Calculated properties

Formula; Space group; Theory; V/N [Å3/atom]
BaWS4; I41/amd; DFT (r2SCAN); 32.4
Au4SnIn; Cmmm; SOGGA; 18.7